Computed values

PBE0-D3(BJ)//ωB97X-D3(BJ) run on gas-phase ion-pair formation e⁻ + SiH3(NMe2) → SiH3⁻ + NMe2⁺ + e⁻ (remark: not checked against measurements; a ground state's spin is unsure; the ion is taken intact, though it has a lower isomer) finished: thermochemical onset at 0 K = 10.97 eV
r²SCAN+rVV10//rev-vdW-DF2 run on MoO2Br2 adsorbed on Mo(110) already carrying 7.1 CH3 adsorbates per square nanometre, 1.12 nm² surface supercell (remark: the same calculation in rev-vdW-DF2 missed its lab check on clean surfaces; it may split as it lands) finished: change in adsorption energy relative to the clean surface (positive = weaker binding) = 2.31 eV
ωB97M-V//ωB97X-D3(BJ) run on the gas-phase dissociative electron attachment e⁻ + SiF3(acac) → SiF2(acac) + F⁻, acac: acetylacetonato (remark: not checked against measurements) finished: thermochemical onset at 0 K = 1.74 eV
r²SCAN+rVV10 run on SiBr4 adsorbed on TiN(111) with a full monolayer of NH at the next N lattice sites, molecular adsorbate, areal density 1.08 nm⁻² (remark: an idealized termination) finished: net atoms-in-molecules (Bader) charge on the adsorbate = -0.08 e, change in work function on adsorption (ΔΦ) = 0.40 eV
ωB97M-V//ωB97X-D3(BJ) run on gaseous CH3CH2CH(CH3)NC(CH3)CH2CH3 (remark: not checked against measurements) finished: IP_ad = 7.98 eV
optB88-vdW//rev-vdW-DF2 run on Cl loss from Ta(NH3)Cl3* to give Ta(NH3)Cl2* and Cl* on the N-terminated (10-11) facet of epsilon-TaN (remark: this method puts whole depositions too far uphill) finished: reaction energy for separately adsorbed reactants and products = -0.50 eV
RPBE at r²SCAN's lattice run on bixbyite In2O3 (space group Ia-3), interstitial F next to interstitial H, charge 0, C1 symmetry, local vibrational mode: the 3rd highest of 6, a bend or wag of H across its bond to O finished: harmonic wavenumber ν̃ = 911 1/cm
r²SCAN+rVV10//rev-vdW-DF2 run on PtSi (platinum monosilicide) (space group Pnma, no. 62), (101) facet, outer planes as cut: Pt/Pt/Pt2/Si at depths of 0.0/0.1/1.6/1.8 Å, axes: 5.7 × 3.6 × 6.0 Å (remark: not checked against measurements) finished: specific surface energy (at mid-range chemical potentials) = 3.06 J/m²